PET-OMAD-S (machine-learned potential) run on monoclinic Zn₂PbSiN₄ (Pm) finished: volume = 12.5 Å³/atom
r2SCAN meta-GGA run on triclinic RbScC₂S₄O₂ (P1̄) finished: volume = 20.3 Å³/atom
r2SCAN meta-GGA run on hexagonal Au₃Ag₃Sn₂ (P6̄m2) finished: volume = 19.0 Å³/atom
DFT (PBEsol) run on Y2ZrN3 (C2/m) finished: volume = 13.3 Å³/atom